Compound & Case & Theory & Remark & Total electron-impact ionization cross section at 200 eV [Å²] & Total electron-impact ionization cross section at 500 eV [Å²] & Total electron-impact ionization cross section at 1000 eV [Å²] \\
\hline
gaseous MnF4 & name: manganese tetrafluoride & binary-encounter-Bethe (BEB) theory on Hartree-Fock orbitals with an ωB97M-V threshold & not checked against measurements; its ionization threshold is unsure; Hartree-Fock's electronic state may differ from DFT's & 5.95 & 4.15 & 2.71 \\